Calculated properties

* gaseous Co(CO)(NO)(PF3)⁻, doublet, anion of: carbonyl(nitrosyl)(trifluorophosphine)cobalt: ωB97X-D3(BJ) zero-point vibrational energy (ZPVE) 0.684 eV